monoclinic cesium calcium cadmium selenide (Cs2CaCd2Se4) (C2/m), under biaxial strain of -3% in the (010) plane | r2SCAN | wavenumber of the lowest-lying optical phonon at the Brillouin zone centre (negative if imaginary) 47.08 1/cm | relative permittivity ε_r (electronic contribution, averaged over directions) 4.836 | n_avg (long-wavelength limit, mean over directions) 2.199